Simulation summary

Mo(CH2CHCH2)Cp(CO)2 adsorbed on Mo(321) precovered with 1.8 CH2CHCH2 per nm², surface cell area 1.67 nm² / rev-vdW-DF2 (remark: the layer rearranges into a higher form than its reference, and a lower one may exist; an adsorbate's ring lies on the surface, and has nearly left its metal; the search may have missed a lower arrangement of the layer) / net Bader charge on the adsorbate -3.17 e / work function change on adsorption -0.23 eV / highest harmonic wavenumber of the adsorbate 3145 cm-1
GeH4 on W(110) bearing a (2×1) half layer of O at threefold sites, molecular adsorption, coverage 0.88 nm⁻² / r2SCAN+rVV10 (remark: at best metastable, as a reacted form is lower in r2SCAN+rVV10) / net Bader charge on the adsorbate 0.05 e / work function change on adsorption -0.53 eV
ZnEt2 adsorbed on fluorinated MgO(111), with 13.1 bridging F per nm², molecular adsorption, coverage 1.09 nm⁻² / r2SCAN+rVV10 / net Bader charge on the adsorbate 0.02 e / vacuum level shift on adsorption 0.01 eV
AlMe2(OiPr) adsorbed on bare wurtzite ZnO(10-10), molecular adsorption, coverage 0.75 nm⁻² / r2SCAN+rVV10 / net Bader charge on the adsorbate 0.11 e / vacuum level shift on adsorption -0.11 eV
CH3C(CH2)C(CH3)CH3 adsorbed on RuAl(110) exposing both Al and Ru atoms / rev-vdW-DF2 / net Bader charge on the adsorbate -0.44 e / work function change on adsorption (one adsorbate per 1.01 nm²) -0.84 eV / highest harmonic wavenumber of the adsorbate 3023 cm-1
CH3OH/Rh(211) with 1.7 acac nm⁻² preadsorbed, 1.78 nm² cell, acac: acetylacetonate / rev-vdW-DF2 / net Bader charge on the adsorbate 0.07 e / work function change on adsorption -0.23 eV / highest harmonic wavenumber of the adsorbate 3023 cm-1
AlEt3 adsorbed on hydroxylated bixbyite In2O3(111), with 3.4 bridging OH per nm², molecular adsorption, coverage 0.56 nm⁻² / r2SCAN+rVV10 (remark: at best metastable, as a reacted form is lower in r2SCAN+rVV10) / net Bader charge on the adsorbate 0.06 e / vacuum level shift on adsorption 0.44 eV
HF on the Si-terminated IrSi(011) surface (axes b < a < c) with a precoverage of 5.1 F per nm², surface cell area 1.57 nm² / rev-vdW-DF2 / net Bader charge on the adsorbate -0.01 e / work function change on adsorption -0.07 eV / highest harmonic wavenumber of the adsorbate 3661 cm-1